DFT results

crystal; symmetry; case; functional; remark; result
α-Al₂O₃; No. 167; defect pair of substitutional carbon on the aluminum site and substitutional zirconium on the aluminum site, charge +2, C3 symmetry, atom: the defect's C, with 3 O as neighbours; r²SCAN; -; "highest single-atom vibrational wavenumber with all other atoms frozen 1236 1/cm; second-highest vibrational wavenumber from the single-atom partial Hessian (all other atoms frozen) 1233 1/cm; Einstein wavenumber along the softest principal axis (all other atoms fixed) 736 1/cm"
2H-MoS₂; -; defect pair of substitutional nitrogen on the sulfur site and a hydrogen interstitial, 2H polytype, at the measured lattice, charge 0, C3v symmetry, atom: the defect's N, with 1 H and 3 Mo as neighbours; r²SCAN; -; "highest single-atom vibrational wavenumber with all other atoms frozen 1065 1/cm; second-highest vibrational wavenumber from the single-atom partial Hessian (all other atoms frozen) 568 1/cm; Einstein wavenumber along the softest principal axis (all other atoms fixed) 565 1/cm"
hexagonal BN; -; defect pair of antisite boron on the nitrogen sublattice and a hydrogen interstitial, at the measured lattice, charge +1, Cs symmetry, atom: the defect's B, with 1 H and 3 B as neighbours; r²SCAN; -; "highest single-atom vibrational wavenumber with all other atoms frozen 1026 1/cm; second-highest vibrational wavenumber from the single-atom partial Hessian (all other atoms frozen) 918 1/cm; Einstein wavenumber along the softest principal axis (all other atoms fixed) 419 1/cm"
4H-SiC; No. 186; defect pair of a hydrogen interstitial and a nitrogen interstitial, 4H polytype, charge 0, Cs symmetry, atom: the defect's H, with 1 C as neighbours; r²SCAN; -; "highest single-atom vibrational wavenumber with all other atoms frozen 2868 1/cm; second-highest vibrational wavenumber from the single-atom partial Hessian (all other atoms frozen) 1466 1/cm; Einstein wavenumber along the softest principal axis (all other atoms fixed) 1080 1/cm"
monoclinic HfO₂; No. 14; defect pair of substitutional carbon on the oxygen site and substitutional carbon on the oxygen site, charge -1, at a 4-fold site of O and a 3-fold site of O, C1 symmetry, atom: the other of the defect's two C, with 1 C and 3 Hf as neighbours; r²SCAN; -; "highest single-atom vibrational wavenumber with all other atoms frozen 849 1/cm; second-highest vibrational wavenumber from the single-atom partial Hessian (all other atoms frozen) 749 1/cm; Einstein wavenumber along the softest principal axis (all other atoms fixed) 384 1/cm"
beta-Ga2O3; C2/m; F on O's site, charge +1, at a 3-fold site of O, Cs symmetry, atom: the defect's F, with 3 Ga as neighbours; PBEsol at r²SCAN's lattice; -; highest single-atom vibrational wavenumber with all other atoms frozen 392 1/cm
A-La₂O₃; -; defect pair of a hydrogen interstitial and a hydrogen interstitial, charge +2, at a 4-fold site of O, C1 but nearly Cs symmetry, atom: one of the defect's two H, with 1 O and 3 La as neighbours; r²SCAN; -; "highest single-atom vibrational wavenumber with all other atoms frozen 3021 1/cm; second-highest vibrational wavenumber from the single-atom partial Hessian (all other atoms frozen) 1190 1/cm; Einstein wavenumber along the softest principal axis (all other atoms fixed) 976 1/cm"
monoclinic InGaZnO₄; No. 10; defect pair of substitutional aluminum on the zinc site and a native oxygen interstitial, Ga and Zn ordered in rows, charge -1, C1 symmetry, atom: the defect's Al, with 5 O as neighbours; r²SCAN; further local modes may be missing; "highest single-atom vibrational wavenumber with all other atoms frozen 534 1/cm; second-highest vibrational wavenumber from the single-atom partial Hessian (all other atoms frozen) 509 1/cm; Einstein wavenumber along the softest principal axis (all other atoms fixed) 356 1/cm"
c-Si; -; defect pair of a substitutional germanium impurity and a native silicon interstitial, charge +2, C2v symmetry, atom: the defect's Si, with 9 Si and 1 Ge as neighbours; RPBE at r²SCAN's lattice; -; Einstein wavenumber ν̃_E in the stiffest direction with the remaining atoms held fixed (supercell of 64 sites, one k-point) 247 1/cm
ZrSiO4; I41/amd; P on Si's site next to a vacancy of Zr, charge -3, C2v symmetry, atom: the defect's P, with 4 O as neighbours; r²SCAN; -; "highest single-atom vibrational wavenumber with all other atoms frozen 832 1/cm; second-highest vibrational wavenumber from the single-atom partial Hessian (all other atoms frozen) 751 1/cm; Einstein wavenumber along the softest principal axis (all other atoms fixed) 636 1/cm"
2H-WSe₂; -; defect pair of a hydrogen interstitial and a hydrogen interstitial, 2H polytype, at the measured lattice, charge 0, Ci but nearly C2h symmetry, atom: the other of the defect's two H, with 1 H as neighbours; r²SCAN; -; "highest single-atom vibrational wavenumber with all other atoms frozen 2972 1/cm; second-highest vibrational wavenumber from the single-atom partial Hessian (all other atoms frozen) 569 1/cm; Einstein wavenumber along the softest principal axis (all other atoms fixed) 436 1/cm"
wurtzite GaN; No. 186; defect pair of substitutional silicon on the gallium site and a hydrogen interstitial, charge 0, Cs symmetry, atom: the defect's Si, with 1 H and 4 N as neighbours; r²SCAN; -; "highest single-atom vibrational wavenumber with all other atoms frozen 524 1/cm; second-highest vibrational wavenumber from the single-atom partial Hessian (all other atoms frozen) 516 1/cm; Einstein wavenumber along the softest principal axis (all other atoms fixed) 438 1/cm"
hafnon (HfSiO₄); -; defect pair of substitutional fluorine on the oxygen site and the silicon vacancy, charge -3, Cs symmetry, atom: the defect's F, with 2 Hf and 1 O as neighbours; HSE06 at r²SCAN's lattice; -; highest single-atom vibrational wavenumber with all other atoms frozen 487 1/cm
rhombohedral LaAlO3; R-3c; vacancy of O next to interstitial H, charge +1, C2 symmetry, atom: the defect's H, with 2 Al and 2 La as neighbours; r²SCAN; the H fills the vacancy; "highest single-atom vibrational wavenumber with all other atoms frozen 1150 1/cm; second-highest vibrational wavenumber from the single-atom partial Hessian (all other atoms frozen) 989 1/cm; Einstein wavenumber along the softest principal axis (all other atoms fixed) 939 1/cm"
monoclinic HfZrO₄; No. 7; substitutional nitrogen on the oxygen site, polar orthorhombic phase, Hf and Zr in alternate (001) planes, charge +1, at a 3-fold site of O, C1 symmetry, atom: the defect's N, with 1 O, 2 Hf and 2 Zr as neighbours; r²SCAN; -; "highest single-atom vibrational wavenumber with all other atoms frozen 681 1/cm; second-highest vibrational wavenumber from the single-atom partial Hessian (all other atoms frozen) 540 1/cm; Einstein wavenumber along the softest principal axis (all other atoms fixed) 420 1/cm"
α-quartz SiO₂; No. 154; defect pair of substitutional zirconium on the silicon site and a native oxygen interstitial, charge -2, C1 symmetry, atom: the defect's O, with 1 Si and 1 Zr as neighbours; PBEsol at r²SCAN's lattice; further local modes may be missing; highest single-atom vibrational wavenumber with all other atoms frozen 787 1/cm
beta-Si3N4; P63/m; interstitial O next to interstitial O, charge -2, C1 symmetry, atom: the defect's N, with 1 N and 2 Si as neighbours; r²SCAN; the defect has a further local mode, which wasn't calculated; "highest single-atom vibrational wavenumber with all other atoms frozen 976 1/cm; second-highest vibrational wavenumber from the single-atom partial Hessian (all other atoms frozen) 778 1/cm; Einstein wavenumber along the softest principal axis (all other atoms fixed) 444 1/cm"
baddeleyite (ZrO₂); -; substitutional nitrogen on the oxygen site, charge -1, at a 4-fold site of O, C1 symmetry, atom: the defect's N, with 4 Zr and 1 O as neighbours; RPBE at r²SCAN's lattice; -; highest single-atom vibrational wavenumber with all other atoms frozen 634 1/cm
cubic Sc₂O₃; No. 206; defect pair of substitutional magnesium on the scandium site and substitutional nitrogen on the oxygen site, charge +2, C1 symmetry, atom: the defect's Mg, with 5 O and 1 N as neighbours; r²SCAN; -; "highest single-atom vibrational wavenumber with all other atoms frozen 429 1/cm; second-highest vibrational wavenumber from the single-atom partial Hessian (all other atoms frozen) 359 1/cm; Einstein wavenumber along the softest principal axis (all other atoms fixed) 350 1/cm"
bixbyite In2O3; Ia-3; N on O's site next to interstitial H, charge 0, C1 symmetry, atom: the defect's N, with 1 H and 4 In as neighbours; r²SCAN; -; "highest single-atom vibrational wavenumber with all other atoms frozen 914 1/cm; second-highest vibrational wavenumber from the single-atom partial Hessian (all other atoms frozen) 570 1/cm; Einstein wavenumber along the softest principal axis (all other atoms fixed) 439 1/cm"
wurtzite ZnO; No. 186; substitutional nitrogen on the oxygen site, charge 0, Cs but nearly C3v symmetry, atom: the defect's N, with 4 Zn as neighbours; r²SCAN; -; "highest single-atom vibrational wavenumber with all other atoms frozen 519 1/cm; second-highest vibrational wavenumber from the single-atom partial Hessian (all other atoms frozen) 501 1/cm; Einstein wavenumber along the softest principal axis (all other atoms fixed) 466 1/cm"
zinc-blende ZnS; -; defect pair of substitutional sodium on the zinc site and a hydrogen interstitial, charge 0, C3v symmetry, atom: the defect's Na, with 6 S, 1 H and 3 Zn as neighbours; r²SCAN; -; "highest single-atom vibrational wavenumber with all other atoms frozen 279 1/cm; second-highest vibrational wavenumber from the single-atom partial Hessian (all other atoms frozen) 278 1/cm; Einstein wavenumber along the softest principal axis (all other atoms fixed) 163 1/cm"
sinoite (Si₂N₂O); -; defect pair of antisite nitrogen on the oxygen sublattice and antisite nitrogen on the oxygen sublattice, charge +2, C1 but nearly Cs symmetry, atom: one of the defect's two N, with 1 N and 2 Si as neighbours; r²SCAN; -; "highest single-atom vibrational wavenumber with all other atoms frozen 1027 1/cm; second-highest vibrational wavenumber from the single-atom partial Hessian (all other atoms frozen) 697 1/cm; Einstein wavenumber along the softest principal axis (all other atoms fixed) 476 1/cm"
zinc-blende SiGe; No. 216; carbon interstitial, an ordered alloy, charge +1, C2v symmetry, atom: the defect's C, with 2 Si and 1 Ge as neighbours; r²SCAN; -; "highest single-atom vibrational wavenumber with all other atoms frozen 802 1/cm; second-highest vibrational wavenumber from the single-atom partial Hessian (all other atoms frozen) 681 1/cm; Einstein wavenumber along the softest principal axis (all other atoms fixed) 282 1/cm"